DFT results

## trigonal lead mercury zinc selenide PbHgZnSe3 (P3m1, no. 156)
PET-OMat-S (machine-learned potential) results
energy of formation: -0.4 eV per atom

## monoclinic gadolinium ruthenium germanide GdRuGe2 (P21/m, no. 11)
MS-B86bl results
remark: doubtful: it includes the strain energy of another functional's geometry
energy of formation: -0.7 eV per atom

## orthorhombic intermetallic LaIn2 (Cmmm, no. 65)
SevenNet-l3i5 (machine-learned potential) results
energy of formation: -0.5 eV per atom

## orthorhombic Pb3STe2 (Immm, no. 71)
DFT-HSE06 results
energy of formation: -0.5 eV per atom

## Cd7In3O2 (Cmmm)
DFT-r2SCAN results
energy of formation: -0.2 eV per atom

## cubic chromium nickel sulfide CrNi3S4 (P-43m, no. 215)
DFT-PBEsol results
energy of formation: -0.6 eV per atom

## Nb4Mn4Ni4GaSi3 (P-43m)
DFT-r2SCAN results
remark: doubtful
energy of formation: -0.2 eV per atom

## Mn3Co5Pt2 (P3m1)
PET-OMat-S (machine-learned potential) results
energy of formation: 0.1 eV per atom

## trigonal intermetallic Y2Pt4In3 (P-3m1, no. 164)
r2SCAN+rVV10 results
remark: doubtful: it includes the strain energy of another functional's geometry
energy of formation: -0.9 eV per atom

## rhombohedral intermetallic TiNb3Co7Pt (R3m, no. 160)
BEEF-vdW results
remark: doubtful: it includes the strain energy of another functional's geometry
energy of formation: -0.2 eV per atom

## SiO2 (Fd-3m)
SevenNet-0 (machine-learned potential) results
energy of formation: -2.8 eV per atom
expt.: formation enthalpy = -905.5 kJ/mol (high cristobalite, 298 K)

## trigonal CrW2Te4Se2 (P3m1, no. 156), spins ferromagnetic
DFT-r2SCAN results
remark: doubtful: it includes the strain energy of another functional's geometry
energy of formation: -0.2 eV per atom

## monoclinic strontium tin telluride SrSn5Te6 (C2/m, no. 12)
DFT-r2SCAN results
energy of formation: -0.5 eV per atom

## orthorhombic molybdenum disilicide (MoSi2) (Pnma, no. 62)
DFT (LDA) results
energy of formation: -0.6 eV per atom
expt.: MoSi2 (tetragonal, I4/mmm): formation enthalpy = -131.9 kJ/mol

## orthorhombic intermetallic CrPd3Rh5 (Imm2, no. 44)
r2SCAN+rVV10 results
remark: doubtful: it includes the strain energy of another functional's geometry
energy of formation: 0.0 eV per atom

## tetragonal Ca4AsSe2Cl (I4/mmm, no. 139)
TPSS results
energy of formation: -2.0 eV per atom

## AsOF (P21), started as P21
rev-vdW-DF2 results
energy of formation: -1.7 eV per atom

## rhombohedral yttrium copper sulfide YCuS2 (R-3m, no. 166)
DFT-r2SCAN results
energy of formation: -1.5 eV per atom

## tetragonal In3CuSb2Te2 (P-4m2, no. 115)
WC results
remark: doubtful: it includes the strain energy of another functional's geometry
energy of formation: -0.1 eV per atom

## HAlSO5 (C2/c)
DFT-r2SCAN results
energy of formation: -2.1 eV per atom

## tetragonal intermetallic MgSc4Co5 (P4/mmm, no. 123)
MS0 results
remark: doubtful: it includes the strain energy of another functional's geometry
energy of formation: -0.3 eV per atom

## tetragonal intermetallic ScMn3Au12 (P4/mmm, no. 123)
DFT-PBEsol results
remark: not the ground state
energy of formation: -0.1 eV per atom

## tetragonal cadmium tin zinc telluride CdSnZn2Te4 (I-4, no. 82)
AM05 results
energy of formation: -0.2 eV per atom

## hexagonal intermetallic Co4PdNi (P-6m2, no. 187)
MACE-MPA-0 (machine-learned potential) results
energy of formation: 0.1 eV per atom